Simulation summary

Formula & System & Method & Remark & 0 K dissociation energy [eV] \\
\hline
the gas-phase dissociation SiF(NHMe)⁺ → SiF⁺ + NHMe & - & ωB97M-V//ωB97X-D3(BJ) & not checked against measurements & 2.49 \\
the gas-phase dissociation [(TaCl5)2]⁻ → TaCl5⁻ + TaCl5 & - & ωB97M-V//ωB97X-D3(BJ) & not checked against measurements & 1.32 \\
gas-phase dissociation Mo(C4H6)⁺ → Mo + 1,3-C4H6⁺ & ligand: butadiene & ωB97M-V//ωB97X-D3(BJ) & not checked against measurements & 4.22 \\
Se(NH2)⁻(g) → Se⁻(g) + NH2(g) & - & ωB97M-V//ωB97X-D3(BJ) & not checked against measurements & 2.08 \\
WF4Cl2⁻(g) → WF3Cl2(g) + F⁻(g) & - & ωB97M-V//ωB97X-D3(BJ) & not checked against measurements & 4.74 \\
breakup of free HfF2(NH3)⁻ (a cluster of weakly interacting fragments) into the HfF(NH3)⁻ anion and neutral F & - & ωB97M-V//ωB97X-D3(BJ) & not checked against measurements; a ground state's spin is unsure & 6.86 \\
dissociation of ZrCl⁻ into Zr⁻ and Cl in the gas phase & - & ωB97M-V//ωB97X-D3(BJ) & not checked against measurements; an atom's spin-orbit lowering may be too small & 5.48 \\
gas-phase dissociation Mo(O)Et⁺ (rearranged) → MoEt + O⁺ & - & ωB97M-V//ωB97X-D3(BJ) & not checked against measurements; a ground state's spin is unsure & 12.80 \\
GeCl2(NH2)2⁺ → GeCl(NH2)2⁺ + Cl (gas phase) & - & ωB97M-V//ωB97X-D3(BJ) & not checked against measurements & 1.42 \\
the gas-phase dissociation SiCl3(NSi2H6)⁺ → SiCl3⁺ + NSi2H6 & - & ωB97M-V//ωB97X-D3(BJ) & not checked against measurements & 3.21 \\
the gas-phase dissociation MoO2HCl⁺ (rearranged) → Mo(O)HCl⁺ (rearranged) + O & - & ωB97M-V//ωB97X-D3(BJ) & not checked against measurements; unsure, as CCSD(T) disagrees & 5.76 \\
the gas-phase dissociation SbFCl2⁺ → SbCl2 + F⁺ & - & ωB97M-V//ωB97X-D3(BJ) & not checked against measurements & 11.29 \\